crystal; symmetry; system; method; result
monoclinic InRe₃Te₄Br₂; C2/m; -; r2SCAN+rVV10; V/N 27.7 Å3/atom
rhombohedral In₂Sn₇; R3̄m; compare: mixture; LDA; "volume in the local-density approximation 25.79 Å3/atom; formation energy in the local density approximation -0.001 eV/atom"
tetragonal Mn₂CrO₆; P4₂/mnm; -; r2SCAN+U; B0 252 GPa
tetragonal AgSnF₆; I4/mmm; -; r2SCAN; calculated band gap 0.74 eV
tetragonal GdCoGa₅; P4/mmm; -; r2SCAN; "maximum local magnetic moment 7.08 μ_B; saturation magnetisation μ_0M_s 0.00 T; absolute value of the spin polarization at EF 0.0 %; energy of the lowest non-ferromagnetic order relative to the ferromagnetic state -21 meV per magnetic atom"
monoclinic K₂FeVO₅; P2₁; -; r2SCAN+U; magnetic moment per atom 0.00 μB per atom
orthorhombic RbSrPt₄; Cmmm; -; LDA; "theoretical density 12.21 g cm⁻³; density of states at the Fermi level 0.38 per eV per atom"
(C2N4Cl2)(Cl2); P-1; -; r2SCAN+D4; "theoretical density 1.93 g cm⁻³; decomposition energy (negative if stable) 411 meV/atom"
cubic Mn₃Al₂B₃O₁₂; Ia3̄d; -; r2SCAN+U; formation enthalpy -2.49 eV/atom
stangersite (SnGeS₃); P2₁/c; -; PBE; magnetic moment per atom 0.00 μB per atom
triclinic BS₂ClF₆; P1; -; rev-vdW-DF2; magnetic moment per atom 0.00 μB per atom
monoclinic Si₅TeO₁₂; C2; -; r2SCAN; "theoretical density 2.72 g cm⁻³; atomization energy per atom 5.96 eV/atom"
orthorhombic LaCeFe₂O₆; Pmc2₁; -; HSE06; V/N 12.1 Å3/atom
rhombohedral Cu₃Ta₄S₈; R3m; -; PBE; formation enthalpy -0.88 eV/atom
monoclinic Na₂ThS₃; C2/m; -; HSEsol; magnetic moment per atom 0.00 μB per atom
cubic BiXeBr₃; I4₁32; -; r2SCAN+rVV10; V/N 39.3 Å3/atom
hexagonal Mn₄SnSb₃; P6₃/mmc; -; r2SCAN; magnetic moment per atom 1.80 μB per atom
tetragonal AcNbO₄; I4₁/a; -; DD-r2SCANH with spin-orbit coupling; difference between the lowest direct and fundamental band gaps (E_dir − Eg) in DD-r2SCANH 0.07 eV
orthorhombic Rb₃CuO₂I; Fmmm; -; r2SCAN+rVV10; "maximum local magnetic moment 0.58 μ_B; saturation magnetisation μ_0M_s 0.00 T; energy of the lowest non-ferromagnetic order relative to the ferromagnetic state -12.3 meV per magnetic atom"
cubic HfHg; Pm3̄m; -; r2SCAN; "theoretical density 15.17 g cm⁻³; decomposition energy (negative if stable) 85 meV/atom; atomization energy per atom 3.45 eV/atom; density of states at the Fermi level 0.12 per eV per atom"
cubic Ba₂AgBi; Fm3̄m; -; r2SCAN+rVV10; "rigidity modulus 18 GPa; modulus of elasticity 45 GPa"
Ni6Ge2As; P-62m; no spin; r2SCAN; V/N 12.0 Å3/atom
hexagonal SrZnSbH; P6₃mc; -; HSE06; "calculated lowest direct bandgap 1.66 eV; theoretical density 5.21 g cm⁻³"
monoclinic Be₇B₂Se₁₀; C2; -; r2SCAN; B0 79 GPa